Within r2SCAN, InCu<sub>2</sub>Eu<sub>2</sub> (Immm, #71) is found to have a formation energy of -0.3 eV atom⁻¹.
Within SevenNet-l3i5 (machine-learned potential), W<sub>2</sub>Ti<sub>2</sub>CN (I-4m2, #119) is found to have a formation energy of -0.6 eV atom⁻¹.